Formula, Symmetry, System, Functional, Remark, Result
perovskite KNbO3, -, "(001) film at -3% biaxial strain, space group P4mm, pseudocubic axes a ≤ b, single domain at 0 K and fixed strain", r2SCAN+rVV10 with PBEsol's Born charges and ε∞, "this method missed its lab check; the cell is polar, so this may be a frozen ferroelectric's response", "permittivity between fields of ±1 MV/cm (normal to the film) 11.7; polarization induced by 1 MV/cm (normal to the film, in the stiffer sense) 0.95 μC/cm²; energy density stored at 1 MV/cm (normal to the film, in the stiffer sense) 0.47 J/cm³"
beta-Si3N4, -, "Ge–vacancy complex (GeSi–VSi), charge -1, spin 1/2, about C1 symmetry, nucleus: N with 3 Si at 1.74 to 1.75 Å, 2.6 Å from the atom with the most spin", hybrid DFT (HSE06), -, net p spin on the atom (in its PAW sphere) 0.065 electrons
amorphous form of InGaZnO4, -, "Ga atom (with a share of the trapped electrons; neighbours O at 1.81, 1.86 and 1.92 Å; nearest metal In at 2.59 Å; 2.5 Å from the defect) at interstitial H (charge -1; as a hydroxyl; nearest metals Zn at 2.4 Å, Zn at 2.5 Å, Ga at 2.5 Å, Ga at 2.5 Å and In at 2.8 Å)", r2SCAN ΔSCF, "not checked against measurements; a learned potential made the glass; metals trap two of the electrons, and in HSE06 such forms are almost never as stable as charge +1; without the cell's charged background, about 0.2 eV higher per unit of positive charge", core-level Ga 2p binding-energy shift (relative to its element's mean in the defect-free film) -0.46 eV
zinc blende GaN doped with 4.17% Nd on the cation sites, -, "σ = 0, single SQS configuration, Ga46Nd2N48", DFT (r2SCAN), not checked against measurements, lattice constant a 4.539 Å
the gas-phase dissociative electron attachment e⁻ + IrCl2Br2 → IrCl2Br + Br⁻, -, -, B2GP-PLYP-D3(BJ)//ωB97X-D3(BJ), not checked against measurements; a ground state's spin is unsure, thermochemical threshold energy at 0 K -1.33 eV
amorphous Ga-Zn mixed oxide with a molar Ga-to-Zn ratio of 5:1, -, "O vacancy (charge +1; the missing O was bonded to 2 Ga and 1 Zn; nearest metals Ga at 1.9 Å, Ga at 1.9 Å, Zn at 2.6 Å, Ga at 3.1 Å and Ga at 3.3 Å)", DFT (r2SCAN), not checked against measurements; a learned potential made the glass; this form is never the stable one in HSE06, "standard deviation of the whole ESR pattern from In, Ga and H hyperfine splittings 41.3 mT; standard deviation of the whole ESR pattern from In, Ga and H hyperfine splittings (without the nucleus that adds most) 27.2 mT; participation ratio of the spin (as a share of a cell of about 170 atoms) 0.048"
C, Fd-3m, "interstitial Mo, neutral, 1e20 defects/cm³", PBEsol (partly with r2SCAN force constants) + T-matrix and Boltzmann transport, "the same calculation in r2SCAN missed its lab check; from a small supercell, whose images affect the defect strongly", lattice thermal conductivity at 300 K (free paths limited by boundaries to 20 nm) 57.6 W/(m K); lattice thermal conductivity at 300 K (free paths limited by boundaries to 100 nm) 137 W/(m K); lattice thermal conductivity at 300 K (free paths limited by boundaries to 1000 nm) 229 W/(m K)
clean Si(100)-p(2×2) (buckled dimers) + 10.2 Cl/nm², -, "one impact of a neutral 25 eV Ar atom, incident along the normal, aimed at a point 0.1 Å from the highest atom, which is Cl, on a line that passes 0.10 Å from Cl 1.0 Å above the top and 1.68 Å from Si at the top, slab at 0 K, depths below the host's highest atom, negative above it", r2SCAN molecular dynamics, "one trajectory, not a mean", distance from the projectile to its nearest atom (at 1.2 fs) 3.67 Å; distance from the projectile to its nearest atom (at 7.1 fs) 3.02 Å; distance from the projectile to its nearest atom (at 13.1 fs) 2.38 Å; distance from the projectile to its nearest atom (at 19.5 fs) 1.81 Å; distance from the projectile to its nearest atom (at 24.4 fs) 1.64 Å; distance from the projectile to its nearest atom (at 46.1 fs) 3.16 Å
the gas-phase dissociative electron attachment e⁻ + MoCl(CO) → Mo(CO)⁻ + Cl, -, -, B2GP-PLYP-D3(BJ)//ωB97X-D3(BJ), not checked against measurements; a ground state's spin is unsure, thermochemical threshold energy at 0 K 4.11 eV
amorphous InGaZnO_x (In/Ga/Zn molar ratio 3/1/1), -, "Ga atom (with a share of the trapped electrons; neighbours O at 1.87, 1.94 and 2.11 Å; nearest metal Zn at 2.33 Å; 1.09 Å from the defect) at an O vacancy holding one H (charge -1; as H on metal; the missing O was bonded to 2 In and 1 Zn; nearest metals Ga at 1.1 Å, Zn at 1.8 Å, Zn at 2.0 Å, In at 3.3 Å and Zn at 3.4 Å)", r2SCAN ΔSCF, "not checked against measurements; a learned potential made the glass; it may ionize in a larger cell; metals trap two of the electrons, and in HSE06 such forms are almost never as stable as charge +1; without the cell's charged background, about 0.2 eV higher per unit of positive charge", core-level Ga 2p binding-energy shift (relative to its element's mean in the defect-free film) -0.30 eV
a regular Al-O bond near the interface of amorphous Al2O3 on amorphous InGaZn4O7, -, "1.3 Å into the amorphous Al2O3 from interface 2, total charge 0, reaction: among the atoms of Al-O + HF, a step that breaks Ga-O, In-O, Zn-F, Zn-O, O-Al, O-H, Al-O and Al-O and forms In-O, Zn-O, O-Al, O-H, O-Al, Al-O, Al-F and Al-F", RPBE, "one path at one site in one model; a more direct path may be much lower; more than one step, with one saddle converged; not checked against measurements", energy of the transition state relative to the neutral site alone and HF in the gas 2.42 eV
IrH + CO⁺ product channel in the gas-phase dissociation of IrH(CO)⁺, -, -, ωB97M-V//ωB97X-D3(BJ), "not checked against measurements; includes a large, rough spin-orbit shift", dissociation energy at 0 K 8.22 eV
A15 Mo3Si, Pm-3n, "averaged over orientations, single crystal with fully diffuse surfaces", RPBE + a Boltzmann size-effect model, not checked against measurements; its bulk resistivity comes from a calculation that missed its lab check, square-wire resistivity at 295 K (5 nm wide) 33.1 μΩ cm; square-wire resistivity at 295 K (10 nm wide) 23.4 μΩ cm; square-wire resistivity at 295 K (20 nm wide) 18.6 μΩ cm; square-wire resistivity at 295 K (50 nm wide) 15.9 μΩ cm
clean Si0.75Ge0.25(001) surface with (2×1) periodicity, -, "reaction Si2H6(g) → Si2H5* + H* (dissociative adsorption) at the two atoms of one dimer (bare Si and bare Si), 2.41 nm² simulation cell", HSE06-D3(BJ)//r2SCAN+rVV10, not checked against measurements; one random arrangement of the alloy, adsorption energy before reaction (negative if bound) -0.82 eV; reaction energy (from the separated reactants to the product) -2.62 eV
clean GaN(0001)-2×2 with Ga adatoms, -, "reaction Al(CH3)3(g) → Al(CH3)2* + CH3* (dissociative adsorption; Al(CH3)2 goes to the Ga rest atom and CH3 to the Ga adatom) at an adatom and the nearest rest atom (bare Ga and bare Ga), 1.05 nm² cell", ωB97M-V//r2SCAN+rVV10, not checked against measurements, reaction energy (from the separated reactants to the product) -2.07 eV
reaction Ru(CH3)Cp(CO)2* + O* → Ru(cyclo[CCHCHCHCH])(CH3)(CO)2* + OH* on Ru(0001), -, -, harmonic transition-state theory on rev-vdW-DF2, this method missed its lab check on barriers, "log10 of the forward rate constant in s⁻¹ (200 °C, per site at unit coverages) 1.3; log10 of the forward rate constant in s⁻¹ (300 °C, per site at unit coverages) 3.3; log10 of the forward rate constant in s⁻¹ (400 °C, per site at unit coverages) 4.7; log10 of the backward rate constant in s⁻¹ (300 °C, per site at unit coverages) -4.7"
"otherwise clean Si(001)-2×1, with one Ge atom in the nearest like top site that isn't bonded to the site", -, "reaction SiH2Cl* → SiHCl* + H* (decomposition of an adsorbed fragment; the group's H moves to a surface Si atom that is three or more bonds from its site, and its Si atom bonds to a surface Ge atom that is two bonds from its site) at the two atoms of one dimer (Si-SiH2Cl and Si-Cl), 2.36 nm² cell", r2SCAN+rVV10, not checked against measurements; a bare dimer is flat rather than buckled in some state, "reaction energy -0.51 eV; reaction energy (to the product, at the best site found) -0.96 eV"
clean m-HfO2(-111) surface with an adsorbed Rh_5 cluster, -, "lowest total energy among the structures sampled, no cluster-surface reaction", DFT-PBEsol, the same calculation in r2SCAN+rVV10 missed its lab check; rests on an intact structure that is metastable against reacting with the surface, binding energy per atom against isolated adatoms (positive if bound) 1.40 eV; energy to detach one atom as an isolated adatom 2.02 eV
loss of H⁺ from the neutral complex [PO(OH)3] to give [PO2(OH)2]⁻ in water, -, -, ωB97M-V/SMD//B3LYP-D4 with 12 explicit outer waters plus a DLPNO-CCSD(T) correction found without them, the same calculation in ωB97M-V/SMD missed its lab check; the method's mean absolute error on like measurements is 1.9 log units, pKa at 25 °C 0.7
V, "Im-3m, #229", [001](110) slip, DFT (r2SCAN), not checked against measurements, unstable stacking fault energy (relaxed only along the normal) 1335 mJ/m²; fraction of the slip at the energy's maximum (relaxed only along the normal) 0.5; greatest restoring stress (relaxed only along the normal) 14.90 GPa
clean Co(0001), -, "ordered monolayer of the amine C8H19N (R-NH2 → RNH2*, R = octyl), 5.44 molecules per square nanometre, with 2 in the computational cell", rev-vdW-DF2, not checked against measurements; uncertain by about 0.2 μB, change in the ferromagnetic slab's spin moment on coating -0.2 μB per molecule
gas-phase ligand exchange CuCl + Al(N(CH3)2)3 → Cu(N(CH3)2) + Al(N(CH3)2)2Cl, -, -, r2SCAN-D4//ωB97X-D3(BJ), not checked against measurements, reaction enthalpy at 298 K 46.0 kJ/mol
second transition state in the aqueous cleavage of the Si-O bond of Si(CH3)3-OSiH3 (a cluster model of a low-k organosilicate) by NH3, -, "3 further explicit waters, etchant at 1 mol/L, associative path; at this point: Si-O breaks", ωB97M-V/SMD//B3LYP-D4, -, Si-O Wiberg bond order (bond to the leaving group) 0.08; intrinsic atomic orbital charge on the central Si 1.50 e; intrinsic atomic orbital charge on the leaving O -1.05 e
gas-phase dipolar dissociation e⁻ + ZnCl2(C2H4) → ZnCl2⁻ + C2H4⁺ + e⁻, -, -, ωB97M-V//ωB97X-D3(BJ), not checked against measurements, thermochemical threshold energy at 0 K 9.47 eV